DFT results

ThC (thorium monocarbide), (001)-oriented slab, around 8 Å in thickness
functional: v2-sregTM
work function: 2.89 eV

Mg2Pd5Al (Pbam), (100) surface, 13.5 Å film
functional: r2SCAN
work function: 4.08 eV